First-principles data

Formula & Symmetry & Case & Theory & Result \\
\hline
tetragonal CuTl$_3$Sb$_2$Te$_2$ & P$\bar{4}$m2 & lattice parameters set to CuIn$_3$Sb$_2$Te$_2$ values & r²SCAN & mean nearest-neighbour (NN) spacing 2.733 Å; average distance from the Tl site to its 4 nearest neighbors 2.846 Å \\
rhombohedral Ti$_2$GaN & R$\bar{3}$m & +1.5% shear deformation between [1$\bar{1}$00] and [0001] & r²SCAN & mean nearest-neighbour (NN) spacing 2.243 Å; shortest N–neighbor distance in the first coordination shell 2.073 Å; longest N bond length in the first coordination shell 2.082 Å \\
monoclinic ordered PbZr$_{0.5}$Ti$_{0.5}$O$_3$ & Cm & biaxially strained by -4.5% in the (010) plane, cell otherwise fixed & HSE & mean nearest-neighbour (NN) spacing 1.979 Å; shortest Ti–neighbor distance in the first coordination shell 1.823 Å; longest Ti bond length in the first coordination shell 1.852 Å \\
tetragonal MgB$_2$GeN$_4$ & I$\bar{4}$2m & uniaxially strained by +2.4% along [100], zero transverse strain & r²SCAN & mean nearest-neighbour (NN) spacing 1.721 Å; shortest Ge–neighbor distance in the first coordination shell 1.862 Å; longest Ge bond length in the first coordination shell 1.862 Å \\
trigonal LiAgCu & P3m1 & lattice parameters set to PdAgCu values & r²SCAN & mean nearest-neighbour (NN) spacing 2.656 Å; average distance from the Li site to its 12 nearest neighbors 2.738 Å \\
trigonal ScAu$_2$AgGa$_2$ & P$\bar{3}$m1 & lattice parameters set to YAu$_2$AgGa$_2$ values & r²SCAN & mean nearest-neighbour (NN) spacing 2.725 Å; average distance from the Sc site to its 14 nearest neighbors 3.088 Å \\
In2AlGaS4 & P1 & on the lattice of In2AlGaSe4 & GGA-PBEsol & mean nearest-neighbour (NN) spacing 2.447 Å; average distance from the S site to its 2 nearest neighbors 2.316 Å \\
cubic Sr$_2$AlVO$_6$ & Fm$\bar{3}$m & lattice parameters set to Sr$_2$AlTaO$_6$ values & HSE & mean nearest-neighbour (NN) spacing 2.085 Å; average distance from the V site to its 6 nearest neighbors 1.909 Å \\
tetragonal CaLiBi & I4/mmm & lattice parameters set to CaMgBi values & r²SCAN & mean nearest-neighbour (NN) spacing 3.138 Å; average distance from the Li site to its 12 nearest neighbors 3.306 Å \\
tetragonal CaPt$_2$BP & I4mm & lattice parameters set to CaCo$_2$BP values & r²SCAN & mean nearest-neighbour (NN) spacing 2.256 Å; average distance from the Pt site to its 4 nearest neighbors 2.383 Å \\
cubic TiAuIn & F$\bar{4}$3m & biaxially strained by +3% in the (001) plane, cell otherwise fixed & r²SCAN & mean nearest-neighbour (NN) spacing 2.780 Å; shortest Ti–neighbor distance in the first coordination shell 2.780 Å; longest Ti bond length in the first coordination shell 2.780 Å \\
RbPCl3F & P1, #1 & same cell size and shape as RbAsCl3F & GGA-PBEsol & mean nearest-neighbour (NN) spacing 2.227 Å; first-shell ⟨d⟩ at the P site 1.599 Å \\
tetragonal Ag$_2$ScBO$_4$ & I$\bar{4}$ & +1.2% shear deformation between [100] and [001] & r²SCAN & mean nearest-neighbour (NN) spacing 1.767 Å; shortest B–neighbor distance in the first coordination shell 1.483 Å; longest B bond length in the first coordination shell 1.483 Å \\
tetragonal Ca$_3$PN$_3$ & P4/mmm & lattice parameters set to Ca$_3$BN$_3$ values & r²SCAN & mean nearest-neighbour (NN) spacing 1.996 Å; average distance from the P site to its 2 nearest neighbors 1.601 Å \\
hexagonal LaNiCuSi & P6$_3$mc & lattice parameters set to SrNiCuSi values & r²SCAN & mean nearest-neighbour (NN) spacing 2.540 Å; average distance from the La site to its 14 nearest neighbors 3.338 Å \\
monoclinic ordered Sc$_{0.5}$In$_{0.25}$Al$_{0.25}$N & P2/m & uniaxially strained by +3.6% along [100], zero transverse strain & r²SCAN & mean nearest-neighbour (NN) spacing 2.220 Å; shortest In–neighbor distance in the first coordination shell 2.273 Å; longest In bond length in the first coordination shell 2.308 Å \\
tetragonal TaZnAl$_2$ & I$\bar{4}$m2 & lattice parameters set to WZnAl$_2$ values & r²SCAN & mean nearest-neighbour (NN) spacing 2.618 Å; average distance from the Ta site to its 12 nearest neighbors 2.746 Å \\
Cd2Mn2SeTe3 & P3m1 & on the lattice of Cd2Zn2SeTe3 & r²SCAN & mean nearest-neighbour (NN) spacing 2.673 Å; average distance from the Mn site to its 4 nearest neighbors 2.662 Å \\
trigonal Sn$_6$SiC & P3m1 & biaxially strained by +1.5% in the (0001) plane, cell otherwise fixed & r²SCAN & mean nearest-neighbour (NN) spacing 2.544 Å; shortest C–neighbor distance in the first coordination shell 2.193 Å; longest C bond length in the first coordination shell 2.193 Å \\
RbIrSe2 & R3m & on the lattice of KIrSe2 & r²SCAN & mean nearest-neighbour (NN) spacing 2.700 Å; average distance from the Rb site to its 16 nearest neighbors 3.686 Å \\
hexagonal ZrPtGa & P6$_3$/mmc & uniaxially strained by +1.5% along [11$\bar{2}$0], zero transverse strain & r²SCAN & mean nearest-neighbour (NN) spacing 2.707 Å; shortest Pt–neighbor distance in the first coordination shell 2.575 Å; longest Pt bond length in the first coordination shell 2.597 Å \\
orthorhombic Ca$_3$MgO$_4$ & Cmmm & uniaxially strained by +1.6% along [001], zero transverse strain & r²SCAN & mean nearest-neighbour (NN) spacing 2.303 Å; shortest Ca–neighbor distance in the first coordination shell 2.334 Å; longest Ca bond length in the first coordination shell 2.415 Å \\
tetragonal SrMgSb & I4/mmm & lattice parameters set to CaMgSb values & r²SCAN & mean nearest-neighbour (NN) spacing 3.087 Å; average distance from the Sr site to its 9 nearest neighbors 3.368 Å \\
monoclinic RbMgAuSe$_2$ & P2/c & lattice parameters set to KMgAuSe$_2$ values & r²SCAN & mean nearest-neighbour (NN) spacing 2.652 Å; average distance from the Rb site to its 12 nearest neighbors 3.712 Å \\
rhombohedral TaNbCuAl$_3$ & R3m & uniaxially strained by +2% along [1$\bar{1}$00], zero transverse strain & r²SCAN & mean nearest-neighbour (NN) spacing 2.613 Å; shortest Ta–neighbor distance in the first coordination shell 2.883 Å; longest Ta bond length in the first coordination shell 3.204 Å \\
monoclinic PbZn$_5$S$_4$Te$_2$ & Cm & lattice parameters set to HgZn$_5$S$_4$Te$_2$ values & HSE & mean nearest-neighbour (NN) spacing 2.412 Å; average distance from the Pb site to its 4 nearest neighbors 2.757 Å \\
tetragonal Sn$_3$S$_2$Se & P4/mmm & lattice parameters set to Pb$_3$S$_2$Se values & r²SCAN & mean nearest-neighbour (NN) spacing 2.981 Å; average distance from the Sn site to its 6 nearest neighbors 3.023 Å \\
Ta3Mo & Immm & on the lattice of Zr3Mo & r²SCAN & mean nearest-neighbour (NN) spacing 2.921 Å; first-shell ⟨d⟩ at the Ta site 3.147 Å \\
hexagonal NiSn & P6$_3$/mmc & lattice parameters set to IrSn values & r²SCAN & mean nearest-neighbour (NN) spacing 2.700 Å; average distance from the Ni site to its 8 nearest neighbors 2.729 Å \\
monoclinic Ca$_4$Cu$_3$AuGa$_2$ & Cm & biaxially strained by +2% in the (001) plane, cell otherwise fixed & r²SCAN & mean nearest-neighbour (NN) spacing 2.762 Å; shortest Au–neighbor distance in the first coordination shell 2.669 Å; longest Au bond length in the first coordination shell 3.176 Å \\
cubic TiRu$_2$Sn & Fm$\bar{3}$m & lattice parameters set to ZrRu$_2$Sn values & r²SCAN & mean nearest-neighbour (NN) spacing 2.788 Å; average distance from the Ti site to its 8 nearest neighbors 2.788 Å \\
orthorhombic GaAl$_5$As$_6$ & C222 & lattice parameters set to GaAl$_5$P$_6$ values & r²SCAN & mean nearest-neighbour (NN) spacing 2.367 Å; average distance from the As site to its 4 nearest neighbors 2.368 Å \\